Calculated properties

Q: What does r2SCAN meta-GGA give for LuCoAl (Pnma)?
A: The ρ_calc is 8.56 g/cm3, the ΔE vs. competing phases is 15 meV/atom, the cohesive energy E_c is 4.60 eV per atom and the electronic density of states at the Fermi level N(E_F) is 0.42 per eV per atom.

Q: What does r2SCAN meta-GGA give for CuGeAsTe (C2/m)?
A: The ρ_calc is 5.72 g/cm3, the ΔE vs. competing phases is 46 meV/atom, the cohesive energy E_c is 3.28 eV per atom and the electronic density of states at the Fermi level N(E_F) is 0.27 per eV per atom.

Task: estimate the r2SCAN meta-GGA result for NiAl3Si2O10 (P-1).
Answer: ρ_calc 3.99 g/cm3, ΔE vs. competing phases 27 meV/atom and cohesive energy E_c 6.15 eV per atom

Task: estimate the r2SCAN meta-GGA result for PbGd15O24 (R-3).
Answer: ρ_calc 7.74 g/cm3, ΔE vs. competing phases 14 meV/atom and cohesive energy E_c 6.83 eV per atom

Task: estimate the r2SCAN meta-GGA result for BiCuS (P1).
Answer: ρ_calc 7.06 g/cm3, ΔE vs. competing phases 75 meV/atom and cohesive energy E_c 3.21 eV per atom

Task: estimate the r2SCAN+rVV10 result for KBaMn3As3 (P4/nmm).
Answer: ρ_calc 5.03 g/cm3, ΔE vs. competing phases 6 meV/atom and cohesive energy E_c 3.71 eV per atom

Task: estimate the r2SCAN+rVV10 result for CsAu3S2 (P-3m1).
Answer: ρ_calc 7.84 g/cm3 and cohesive energy E_c 3.58 eV per atom

Task: estimate the r2SCAN meta-GGA result for Fe5Pt2 (I4/mmm).
Answer: ρ_calc 12.27 g/cm3, ΔE vs. competing phases 85 meV/atom, cohesive energy E_c 5.10 eV per atom and electronic density of states at the Fermi level N(E_F) 0.60 per eV per atom

Task: estimate the r2SCAN+rVV10 result for Cu6TeS2 (Fd-3m).
Answer: ρ_calc 6.57 g/cm3, ΔE vs. competing phases 153 meV/atom and cohesive energy E_c 3.73 eV per atom

Q: What does r2SCAN+rVV10 give for Cd14TiSe16 (P-42_1m)?
A: The ρ_calc is 5.45 g/cm3, the ΔE vs. competing phases is 30 meV/atom and the cohesive energy E_c is 2.91 eV per atom.

Q: What does r2SCAN meta-GGA give for Pt3GaGe5 (P3m1)?
A: The ρ_calc is 10.48 g/cm3, the ΔE vs. competing phases is 33 meV/atom, the cohesive energy E_c is 4.72 eV per atom and the electronic density of states at the Fermi level N(E_F) is 0.28 per eV per atom.

Q: What does r2SCAN+U give for Ba3Mo2O9 (R-3c)?
A: The ρ_calc is 6.01 g/cm3 and the ΔE vs. competing phases is 7 meV/atom.

Q: What does r2SCAN+rVV10 give for Na2Mg7Sn2As8 (P-4m2)?
A: The ρ_calc is 3.71 g/cm3, the ΔE vs. competing phases is 29 meV/atom and the cohesive energy E_c is 3.04 eV per atom.

Q: What does r2SCAN meta-GGA give for Ag2BiO4 (P4_3)?
A: The ρ_calc is 8.69 g/cm3 and the cohesive energy E_c is 3.32 eV per atom.

Task: estimate the r2SCAN+rVV10 result for Pb6Y2HfSn2Te13 (P-1).
Answer: ρ_calc 7.01 g/cm3, ΔE vs. competing phases 42 meV/atom and cohesive energy E_c 3.78 eV per atom

Task: estimate the r2SCAN meta-GGA result for ScIr2O6 (P-31m).
Answer: ρ_calc 8.56 g/cm3, ΔE vs. competing phases 110 meV/atom, cohesive energy E_c 5.52 eV per atom and electronic density of states at the Fermi level N(E_F) 0.45 per eV per atom